1. MnIr<sub>3</sub>Al<sub>2</sub> intermetallic [P-3m1, trigonal], at a pressure of 5 GPa: GGA-PBEsol (V − V<sub>0</sub>)/V<sub>0</sub> -1.894 %